We ran r²SCAN on a Sn dopant on a Ru site in rhombohedral BiRuF6 (R-3) (1-in-4 replacement) and found that its lattice parameter a is 5.292 Å, its lattice constant c is 15.17 Å, its ⟨d⟩ from the doped site to its 6 NNs is 1.971 Å and its ΔV_atom/V_atom is 1.468 %.
We ran r²SCAN on a Nb dopant on a Zr site in rhombohedral Zr2V3W (R-3m) (Nb doping level: 25%) and found that its lattice parameter a is 5.254 Å, its lattice constant c is 12.51 Å, its ⟨d⟩ from the doped site to its 16 NNs is 3.068 Å and its ΔV_atom/V_atom is -2.060 %.
When a Ta dopant on a Mo site in hexagonal SnW2MoS8 (P-6m2) (1-in-4 replacement) is calculated with r2SCAN+D3(BJ), the lattice parameter a is 3.282 Å, the lattice constant c is 24.50 Å, the ⟨d⟩ from the doped site to its 6 NNs is 2.449 Å and the ΔV_atom/V_atom is 0.162 %.
We ran r²SCAN on a vanadium dopant on a W site (next to 8 W) in tetragonal Ta4W5 (I4/mmm) (1-in-15 replacement) and found that its lattice parameter a is 9.657 Å, its lattice constant c is 3.209 Å, its ⟨d⟩ from the doped site to its 8 NNs is 2.774 Å and its ΔV_atom/V_atom is -0.425 %.
When trigonal Cs2NaVI6 (P-3m1) is calculated with r²SCAN, the lattice parameter a is 8.226 Å and the lattice constant c is 7.401 Å.
When orthorhombic V2TiMoO8 (Immm) is calculated with r²SCAN, the lattice parameter a is 5.838 Å, the b lattice parameter is 6.496 Å, the lattice constant c is 6.551 Å, the ρ is 4.995 g cm⁻³, the mean nearest-neighbour distance is 1.946 Å and the shortest nearest-neighbor distance is 1.923 Å.
We ran r²SCAN on an As dopant on a Sb site (site 1 of 3) in triclinic ordered In0.5Al0.5P0.25Sb0.75 (P1) (1-in-12 replacement) and found that its lattice parameter a is 4.361 Å, its b lattice parameter is 7.529 Å, its lattice constant c is 7.561 Å, its ⟨d⟩ from the doped site to its 4 NNs is 2.579 Å and its ΔV_atom/V_atom is -1.445 %.
We ran r²SCAN on PdSe (P42/m) and found that its lattice parameter a is 6.789 Å and its lattice constant c is 6.959 Å. As measured, PdSe (P42/m) has a = 6.73, c = 6.91 Å (B34).
We ran r²SCAN on hexagonal ZrNi2Sn (P6_3/mmc) and found that its lattice parameter a is 4.247 Å, its lattice constant c is 8.115 Å, its ρ is 8.578 g cm⁻³, its mean nearest-neighbour distance is 2.611 Å and its shortest nearest-neighbor distance is 2.560 Å. Experimentally, ZrNi2Sn (MnCu2Al type (Heusler), Fm-3m) has a density of 8.82 g/cm³ (X-ray density, X-ray powder diffraction).
When Ge substituting for Ga in MgIr4Zn2Ga (P4/mmm) (1 in 4) is calculated with r²SCAN, the lattice parameter a is 4.272 Å, the lattice constant c is 6.065 Å, the ⟨d⟩ from the doped site to its 8 NNs is 2.570 Å and the ΔV_atom/V_atom is -0.006 %.
We ran r²SCAN on orthorhombic Pt5Ag3 (Amm2) and found that its lattice parameter a is 2.775 Å, its b lattice parameter is 16.14 Å, its lattice constant c is 5.670 Å, its ρ is 16.99 g cm⁻³, its mean nearest-neighbour distance is 2.750 Å and its mean separation ⟨d⟩ between platinum and its 12 closest neighbors is 2.816 Å.
We ran r²SCAN on Mg substituting for Al (next to 4 As) in Ga5Al2As6Sb (R3m) (1 in 6) and found that its lattice parameter a is 4.064 Å, its lattice constant c is 69.99 Å, its ⟨d⟩ from the doped site to its 4 NNs is 2.566 Å and its ΔV_atom/V_atom is 0.648 %.